Computed values

Within transition-state theory on HSE06-D3(BJ)//r2SCAN+rVV10, the reaction [C4H11O3P]* + Ru(tmm)(CO)3 → [C4H11O3P]Ru(tmm)(CO)2* + CO (Ru(tmm)(CO)3 = tricarbonyl(trimethylenemethane)ruthenium) at a full inhibitor layer of butylphosphonic acid (bound by BuPO3H2 + OH* → PC4H10O3* + H2O; 4.5 per nm²) on hydroxylated m-ZrO2(-111) with 4.5 bridging OH/nm² (1.33 nm² cell, gas at 10 Pa) (remark: not checked against measurements; the reference layer relaxed to a lower form; the separated products may be too high; with estimated vibrations) is found to have an Ea,des of the gaseous product at 250 °C (Arrhenius) of 0.43 eV and a 250 °C desorption rate constant of the gaseous product, as log10(k/s⁻¹) of 7.9.
In adatom on free-standing 1L 1H-WSe2 with one top-face Se atom exchanged for O (where it lands from above) was studied in r2SCAN+rVV10 (remark: the spin state depends on the k-mesh), where its In magnetic moment (Hirshfeld) equals 0.00 μ_B and its total magnetization equals 1 μ_B.
Within ωB97X-D3(BJ), the reactant complex of the gas-phase oxidative addition Rh(C2H4)Cp + CH3OH → RhH(C2H4)(CH3O)Cp (singlet) is found to have a r(O–H) of the scissile bond of 0.97 Å, a Mayer bond index of the O-H bond that the reaction cleaves of 0.95, a r_Rh–O (bond formed during the reaction) of 2.20 Å, a Rh–O Mayer BO (bond made in the reaction) of 0.24, a r_Rh–H (bond formed during the reaction) of 2.64 Å and a Rh–H Mayer BO (bond made in the reaction) of 0.00.
OH elimination from gaseous NbO(OH)2⁺ yielding NbO(OH)⁺ was studied in ωB97M-V//ωB97X-D3(BJ) (remark: not checked against measurements), where its fragmentation energy at 0 K equals 4.97 eV.
amorphous tin-zinc oxide with a cation ratio of Sn:Zn = 1:2 was studied in HSE06 (remark: a learned potential made the glass; not checked against measurements), where its atomic contribution of Sn to the conduction-band edge state equals 21 %, its atomic contribution of Zn to the conduction-band edge state equals 29 % and its atomic contribution of O to the conduction-band edge state equals 50 %.
Within scalar-relativistic ωB97M-V, an isolated La⁰–Lu⁰ atom pair (lowest electronic state found, classical scattering by the repulsive part of the potential, by centre-of-mass energy) (remark: not checked against measurements) is found to have a transport cross section at 100 eV of 5.64 Å², a transport cross section at 300 eV of 3.65 Å², a transport cross section at 1000 eV of 2.10 Å² and a transport cross section at 3000 eV of 1.19 Å².
Within B2GP-PLYP-D3(BJ)//ωB97X-D3(BJ), the gas-phase dissociative electron attachment e⁻ + AsH2(NMe2) → AsH2⁻ + NMe2 (remark: not checked against measurements) is found to have a thermochemical onset at 0 K of 1.16 eV.
The reaction N-H* + SiH3(NiPr2) → N-SiH3* + HNiPr2 (first ligand exchange) on α-cristobalite SiO2(101) with 4.9 NH2 per nm² (1.63 nm² cell) was studied in HSE06-D3(BJ)//r2SCAN+rVV10 (remark: the surface is metastable, as it has a lower form), where its computed thin-slab band gap including surface states before the reaction equals 6.01 eV, its top of the slab's occupied states referenced to vacuum before the step equals -6.71 eV, its vacuum-referenced LUMO level of the slab prior to the reaction equals -0.71 eV, its computed band gap Eg of the thin slab with surface states at the transition-state geometry equals 4.84 eV, its computed final-state band gap Eg of the thin slab (with surface states, without any gas-phase product) equals 6.06 eV and its position of the slab's highest filled level on the vacuum scale following the reaction and release of any volatile product equals -6.87 eV.
CH3F adsorbed on Al-terminated Al3Ti(110) was studied in RPBE//rev-vdW-DF2 (remark: the same calculation in rev-vdW-DF2 missed its lab check), where its E_ads (negative if bound) equals 0.07 eV and its E_form (ref. CH4(g), HF(g), H2(g)) equals 1.28 eV.
Within PBE0-D3(BJ)/SMD//B3LYP-D4, the aqueous cleavage of the P-O bond of [P(O)(OH)2-OP(O)2(OH)]⁻ by water (3 further explicit waters, in pure water, direct path with no adduct) (remark: this method missed its lab check) is found to have a ΔG(separated reactants → reactant complex) at 25 °C of -26.7 kJ/mol, a Gibbs energy of the transition state relative to the separated reactants (P-O forms and P-O breaks, 25 °C) of 97.5 kJ/mol and a Gibbs free energy of the product complex relative to the separated reactants at 25 °C of -49.5 kJ/mol.
Within r²SCAN, Sb on Si's site in GeSi3 (space group P-4m2) (an ordered alloy, on the 2g site with 2 Si + 2 Ge neighbours at a mean 2.38 Å) (remark: may be far off, from a poor partition) is found to have a Q_Bader(Sb), q = +1 of -0.19 e.
Within DLPNO-CCSD(T)/CBS//B3LYP-D4 plus ωB97M-V/SMD solvation, the oxidation of the Si-Si bond in the silicon cluster model SiH2F-SiH3 by H2O2 in aqueous solution (3 further explicit waters, etchant at 1 mol/L, multistep oxidation) (remark: this method missed its lab check; the change with temperature is unreliable) is found to have a common logarithm of the transition-state theory (TST) rate per bond per second in 1 molar etchant at 80 °C of -3.1.
Within r2SCAN+rVV10, a single Ru adatom on Mo(110), with half a layer of O in threefold hollows (2×1) (remark: the adatom is metastable, as it's lower once it enters or rearranges the surface) is found to have a shortest distance to an Mo atom at the most stable adsorption site of 2.23 Å, a vertical adatom height in the most favourable adsorption site, referenced to the clean surface's outermost atom of 0.57 Å, a Bader charge at the lowest-energy site of -0.29 e and an abs(ms) of the adatom from Hirshfeld partitioning, lowest-energy adsorption site of 0.00 μ_B.
Within r2SCAN+rVV10, an isolated GaN(10-10) slab of 6 cation planes built from the P6_3mc wurtzite phase (2×1 cell, with 2 H2O taken up on each face per 33 Å² cell) (remark: not checked against measurements; sensitive to the arrangement of H; the k-mesh can miss a band edge) is found to have an average ionization potential of the two surfaces of 6.49 eV, a χ (mean of both faces) of 3.87 eV and a computed Eg (counting any surface states) of 2.63 eV.
An O atom (bonded to 4 In; 3.12 Å from the defect) at an O vacancy (charge +2; the missing O was bonded to 3 In and 1 Zn; nearest metals Zn at 1.9 Å, In at 2.3 Å, In at 2.6 Å, In at 2.7 Å and In at 3.2 Å) in amorphous InZnO_x (In/Zn = 2/1) was studied in LAK on r2SCAN geometries (remark: such values missed their lab check; a learned potential made the glass), where its ¹⁷O C_Q equals -1.48 MHz.
A Ta atom (bonded to 5 Cl, and to O of the surface) of intact adsorbed TaCl5 on Si(100)-(2×1):H,OH with one of each on every dimer and all OH along the same edge of the row (coverage 0.85 per nm²) was studied in r2SCAN ΔSCF on r2SCAN+rVV10 geometries (remark: its lab check passed, but had no case like this; its calibration, in a metal, may not carry over; less sure, as electrons probably drifted into a level that the hole pulls down; less sure for a transition metal in a compound), where its Ta 4f7/2 binding energy (referenced to the vacuum level of the adsorbate-free surface, calibrated to one measured line) equals 31.02 eV.
Within PBE0-D3(BJ)//ωB97X-D3(BJ), the dissociation of an isolated InH2Cl molecule into InHCl and H⁻ upon capture of a free electron (remark: not checked against measurements) is found to have a thermochemical onset at 0 K of 2.21 eV.
an isolated slab with 6 metal-atom layers built from bulk ferroelectric Pca21 Hf0.5Zr0.5O2 in the (001) orientation (polar axis c, Hf and Zr in alternate planes, with 1 NH3 taken up on each face per 26 Å² cell, faces named by its polarization as cut) was studied in PBEsol on r2SCAN+rVV10 geometries (remark: not checked against measurements), where its total energy of the corresponding bulk phase relative to the bulk m-phase (P21/c) equals 55.8 meV per cation.
A Ga atom (neighbours O at 1.80, 1.83, 1.85 and 1.86 Å; nearest metal In at 2.98 Å; 4.4 Å from the defect) at an O vacancy (charge +1; the missing O was bonded to 2 Ga and 1 Zn; nearest metals Ga at 1.8 Å, Zn at 2.1 Å, Ga at 2.7 Å, Zn at 3.1 Å and Zn at 3.6 Å) in amorphous InGaZnO4 of low density (5.24 g/cm³) was studied in LAK on r2SCAN geometries (remark: a learned potential made the glass; this form is never the stable one in HSE06), where its s-projected atomic spin population (PAW sphere) equals 0.003 electrons, its np↑ − np↓ within the atomic PAW sphere equals 0.003 electrons and its on-site d spin population (PAW sphere) equals 0.001 electrons.
Within RPBE, a regular Hf-O bond near the interface of orthorhombic Hf0.5Zr0.5O2(100) on amorphous SiO2 (0.2 Å into the orthorhombic Hf0.5Zr0.5O2 from interface 1, total charge 0, reaction: Hf-O + H2 → Hf-H + H-O) (remark: one path at one site in one model; not checked against measurements) is found to have a forward activation energy of 2.58 eV, an activation energy of the reverse reaction of 2.19 eV and a reaction energy of 0.38 eV.
The reaction B-C + NH3 → B-NH2 + H-C of one molecule with one B-C bond in amorphous Si28B24N54C8H10 cell representing SiBCN with 8 at.% H (at one 1.62 Å bond picked as typical, with the attacked B bonded to 2 N and 1 C, and the leaving C to 3 B and 1 Si at angles of 104°, 113° and 133° to the bond) was studied in transition-state theory on r2SCAN+rVV10 (remark: not checked against measurements; the glass is a bond-switching model; other bonds change too; this glass's gap and easiest reactions may be those of defects; may be several orders of magnitude too high; includes the molecule's move from another atom, where it may react more easily; no tunnelling or back reaction), where its base-10 logarithm of the unimolecular rate constant in s⁻¹ for reaction of the pre-reactive complex at 25 °C equals -34.1.
Within LDA, Al-doped rutile TiO2 with 2 Al replacing Ti and 1 O vacancy per 8 formula units (lowest arrangement found, (001) film at 0% biaxial strain, space group Cm, the ideal rutile cell's axes a ≤ b, single domain at 0 K and fixed strain) (remark: the same calculation in r2SCAN+rVV10 missed its lab check; undoped rutile TiO2 comes out much too soft) is found to have a relative permittivity normal to the film between −1 and +1 MV/cm of 66.1, an out-of-plane induced polarization at 1 MV/cm (stiffer sense) of 5.56 μC cm⁻² and a stored energy density at an out-of-plane field of 1 MV/cm in the stiffer direction of 2.71 J/cm³.
Within transition-state theory on rev-vdW-DF2//r2SCAN+rVV10, the reaction Ru(tmm)(CO)3 → Ru(tmm)(CO)2* + CO* (Ru(tmm)(CO)3 = tricarbonyl(trimethylenemethane)ruthenium) at a full inhibitor layer of bis(dimethylamino)dimethylsilane (bound by SiMe2(NMe2)2 → SiC6H17N2* + ½ H2; 1.2 per nm²), less one molecule per cell, on bare platinum(111) (1.67 nm² cell, gas at 10 Pa) (remark: not checked against measurements; with estimated vibrations) is found to have a kB T² d ln k/dT for the reaction from the adsorbed state at 250 °C of 0.35 eV, a log10(k/s⁻¹) from the adsorbed state at 250 °C of 9.8, a log10 of the reverse rate constant in s⁻¹ at 250 °C of 7.5 and a log10 of the one-way (forward) rate per site in s⁻¹ at 250 °C, with no reverse reaction of 4.2.
O vacancy in amorphous In–Ga–Zn–O with a cation ratio In:Ga:Zn of 2:3:1 (174-atom sample no. 6) was studied in HSE06 + transition-state theory with r2SCAN prefactors (remark: a learned potential made the glass; not checked against measurements; a lower path may be missing), where its log10 of the defect diffusion coefficient in cm²/s at 100 °C, with the Fermi level at the CBM and trapping at charge 0 equals -24.8, its log10 of the defect diffusion coefficient in cm²/s at 200 °C, with the Fermi level at the CBM and trapping at charge 0 equals -19.9, its log10 of the defect diffusion coefficient in cm²/s at 300 °C, with the Fermi level at the CBM and trapping at charge 0 equals -16.7 and its log10 of the defect diffusion coefficient in cm²/s at 400 °C, with the Fermi level at the CBM and trapping at charge 0 equals -14.4.
the electron-induced dipolar dissociation of gaseous C2H3Cl into Cl⁻ and C2H3⁺ (parent molecule: chloroethylene) was studied in r2SCAN-D4//ωB97X-D3(BJ) (remark: not checked against measurements), where its thermochemical onset at 0 K equals 9.10 eV.
Within scalar-relativistic r2SCAN, an isolated H⁰–Te⁰ atom pair (lowest electronic state found) is found to have a highest occupied orbital eigenvalue εH at 0.6 Å of -6.40 eV, a highest occupied orbital eigenvalue εH at 0.7 Å of -6.20 eV, a highest occupied orbital eigenvalue εH at 0.8 Å of -6.03 eV, a highest occupied orbital eigenvalue εH at 0.9 Å of -5.90 eV, a highest occupied orbital eigenvalue εH at 1 Å of -5.81 eV and a highest occupied orbital eigenvalue εH at 1.1 Å of -5.75 eV.
The ligand transfer F* + SiHCl(CH3)2 → H* + SiFCl(CH3)2, which hands H to a top In atom (originally bonded to 3 O and 3 F) on fluorine-terminated bixbyite-type In2O3(111) with a F surface density of 3.4 nm⁻² (1.78 nm² cell) was studied in transition-state theory on HSE06-D3(BJ)//r2SCAN+rVV10 (remark: r2SCAN+rVV10 missed its lab check on barriers), where its base-10 logarithm of the forward rate per unoccupied site in s⁻¹, from the gas at 1 Torr, 150 °C equals -3.9, its base-10 logarithm of the forward rate per unoccupied site in s⁻¹, from the gas at 1 Torr, 250 °C equals -3.1, its base-10 logarithm of the forward rate per unoccupied site in s⁻¹, from the gas at 1 Torr, 350 °C equals -2.5, its log10 of the unimolecular rate constant in s⁻¹ at 150 °C, adsorbed state to transition state equals 2.1, its log10 of the unimolecular rate constant in s⁻¹ at 250 °C, adsorbed state to transition state equals 4.0 and its log10 of the unimolecular rate constant in s⁻¹ at 350 °C, adsorbed state to transition state equals 5.4.
Within RPBE, vacancy-assisted diffusion of substitutional O on C sites in rock-salt TiC (space group Fm-3m) (path: the lowest for long-range travel) (remark: not checked against measurements) is found to have a migration barrier Em of 3.00 eV.
Within HSE06, the O interstitial in AlN (charge -1, spin 1/2, about Cs symmetry, nucleus: Al with 1 O at 1.73 Å and 3 N at 1.88 Å, 3.14 Å from the atom with the most spin) (remark: this charge is never the stable one) is found to have a ²⁷Al quadrupolar coupling constant of 11.0 MHz, an electric field gradient asymmetry parameter of 0.24, a Voronoi atomic spin population ρ of 0.000 electrons, a s-projected spin magnetization within the atom's PAW sphere of -0.001 electrons, a Np↑ − Np↓ in the atom's PAW sphere of -0.001 electrons and an integrated d spin density inside the atomic PAW sphere of 0.001 electrons.
Random vacancies on the Si sublattice of RhSi (space group P2_13) (6.2 per 100 lattice sites, or 12% of the Si sites) was studied in PBEsol, where its g(EF), electronic density of states per atom at the Fermi level equals 0.51 states/(eV atom).
The reaction P (second layer) + Si (top layer) → P (top layer) + Si (second layer) (direct exchange between the top two layers; the two bonded atoms swap places directly, with no adatom or vacancy to help) on clean Si(001) 2×1 (2.36 nm² cell) was studied in r2SCAN+rVV10 (remark: a bare dimer is flat rather than buckled in some state; its electronic state is in doubt), where its ZPE correction to Ea equals -0.04 eV.
a layer of atomic O on the Ni/Si-terminated NiSi(111) surface (axes b < a < c, 10.4 O atoms/nm²) was studied in RPBE on rescaled rev-vdW-DF2 geometries (remark: the same calculation in rev-vdW-DF2 missed its lab check on pure metals; the layer reconstructs the surface, and other reconstructions may be lower), where its mean adsorption energy per O atom (O taken from gaseous H2O minus H2, negative if exothermic) equals -0.86 eV.